Calculated properties

r2SCAN meta-GGA run on InGaZnO4 in the amorphous phase, Zn atom (bonded to 4 O; 3.22 Å from the defect) at an O vacancy holding one H (charge -1; as H on metal; the missing O was bonded to 1 In, 1 Ga and 2 Zn; nearest metals Ga at 1.7 Å, Zn at 2.0 Å, Zn at 2.4 Å, In at 3.1 Å and Ga at 3.2 Å) (remark: not checked against measurements; a learned potential made the glass; it may ionize in a larger cell; metals trap two of the electrons, and in HSE06 such forms are almost never as stable as charge +1; without the cell's charged background, about 0.2 eV higher per unit of positive charge; with the core hole its sign may differ) finished: initial-state contribution to the Zn 1s binding energy shift from the average over Zn atoms in the defect-free film = 0.23 eV, defect-induced initial-state shift in the Zn 1s binding energy of the same atom = 0.01 eV